DFT results

β-Si₃N₄(0001) with 6.0 OH/nm² and 6.0 NH/nm², reaction O-H* + Ru(EtCp)(dmpd) → O-Ru(dmpd)* + EtCpH (Ru(EtCp)(dmpd) = (2,4-dimethylpentadienyl)(ethylcyclopentadienyl)ruthenium), 1.50 nm² cell by r2SCAN+rVV10 (remark: this method missed its lab check on barriers; the slab has a lower form) → activation energy E_a referenced to the adsorbed state 1.71 eV, transition-state energy relative to the separated reactants 0.70 eV
Hf (hafnium) (P6₃/mmc, hexagonal), Oᵢ, under 1 bar each of H2O and H2, if no compound forms by r2SCAN+rVV10 on rescaled r2SCAN geometries (remark: the same calculation in r2SCAN missed its lab check on heats of solution; beyond the dilute limit, so only a formal value) → base-10 logarithm of the solid solubility of oxygen at 100 °C in atoms per matrix atom 49.9, base-10 logarithm of the solid solubility of oxygen at 400 °C in atoms per matrix atom 26.8, base-10 logarithm of the solid solubility of oxygen at 800 °C in atoms per matrix atom 16.2
gas-phase reaction SiH4 + HF → SiH3F + H2 by transition-state theory on ωB97M-V//PBE0-D3(BJ) (remark: not checked against measurements; the barrier from the reactants' complex may be much higher) → log10 of the rate per molecule in s⁻¹ at a co-reactant partial pressure of 100 Pa and 200 °C -10.1, log10 of the rate per molecule in s⁻¹ at a co-reactant partial pressure of 100 Pa and 300 °C -7.5, log10 of the rate per molecule in s⁻¹ at a co-reactant partial pressure of 100 Pa and 400 °C -5.8
substitutional Ni on Al sites at the (101)[010] symmetric tilt grain boundary of θ-phase CuAl₂, substituting for Al 3.5 Å from the boundary plane, one solute atom per 0.92 nm² by r²SCAN (remark: not checked against measurements; a lower structure of the clean boundary exists) → segregation energy relative to a substitutional site in bulk CuAl₂ (negative = favorable segregation) -0.12 eV
short-circuited Al(111)/wurtzite Al₀.₆₇Sc₀.₃₃N(0001)/Al(111) capacitor, 8 cation planes thick, ordered alloy with zigzag chains of the rarer cation, fcc Al strained to fit the film, abrupt single-domain model, with 1/3 F added for each outermost cation at its top interface, at the top electrode by TASK on r2SCAN+rVV10 geometries (remark: the same calculation in r2SCAN+rVV10 missed its lab check; an electrode reconstructed; includes any change in the interface's bonding) → n-type Schottky barrier for P away from the electrode relative to P toward it 1.13 eV
Rh (rhodium) (Fm-3m, cubic), C atoms randomly occupying interstitial sites, 5.8 per 100 lattice sites by LDA on PBEsol geometries → DOS at E_F 1.3 states/(eV atom)
bare (0001) face of ruthenium, reaction [CH3S]* + Ru(tmm)(CO)3 → [CH3S]Ru(tmm)(CO)2* + CO (Ru(tmm)(CO)3 = tricarbonyl(trimethylenemethane)ruthenium) at a full inhibitor layer of methanethiol (bound by MeSH → CH3S* + ½ H2; 6.3 per nm²), less one molecule per cell,, 1.57 nm² cell, gas at 10 Pa by transition-state theory on optB88-vdW//r2SCAN+rVV10 (remark: not checked against measurements; a spectator ligand has slipped on or left its metal; from a constrained structure, not a true saddle; the product can fall back, so it assumes a further step that takes 1 s; the separated products may be too high; with estimated vibrations) → log10 of the net turnover frequency in s⁻¹ at 150 °C, neglecting competing reactions -7.5, log10 of the net turnover frequency in s⁻¹ at 250 °C, neglecting competing reactions -6.0, log10 of the net turnover frequency in s⁻¹ at 350 °C, neglecting competing reactions -5.0
gaseous MoCpMe(CO)⁺, cation of: carbonyl(cyclopentadienyl)(methyl)molybdenum by ωB97M-V//ωB97X-D3(BJ) → lowest-energy spin multiplicity 2
polar orthorhombic (Pca21) ZrO2 with Si on 3.12% of the cation sites and uncompensated vacancies on 1.56% of the O sites, stress-free, one quasi-random Zr31SiO63 cell, uniform polarization reversal with oxygen crossing the cation planes, through Pbcm by r²SCAN (remark: not checked against measurements) → activation barrier for ferroelectric switching 152.1 meV per formula unit, energy difference between the reversed and initial states at fixed dopant positions 15.4 meV per formula unit, spontaneous polarization P_s (half the switched charge along c) 72.0 μC/cm²
second intermediate in the aqueous cleavage of the Ge-Ge bond of Ge(GeH3)(SiH3)(OH)-GeH3 (a cluster model of SiGe) by OH⁻, 3 further explicit waters, etchant at 1 mol/L, associative path; at this point: with the bond broken and a new group on the center by B3LYP-D4/C-PCM → r(Ge–Ge_leaving) 4.207 Å
SOCl₂ adsorbate on a fluorinated m-HfO₂(-111) slab, 18.3 F atoms/nm², coverage 0.76 per nm², intact by ωB97M-V//r2SCAN+rVV10 (remark: not checked against measurements; the surface is metastable, as it has a lower form; a bond of the surface opens) → adsorption energy (negative if bound) -0.88 eV
wet chemical oxidation of the Si-Ge bond in SiGe (cluster model SiH₂(GeH₃)-GeH₃) by aqueous H₂O₂, 3 further explicit waters, etchant at 1 mol/L, an alternative to the lowest path found, one-step oxidation by PBE0-D3(BJ)/SMD//B3LYP-D4 (remark: this method missed its lab check; ωB97M-V's barriers for Ge and SiGe are far above those from measured etch rates) → ΔG‡ at 25 °C (maximum rise in G from the reactants or any prior minimum) 120.3 kJ/mol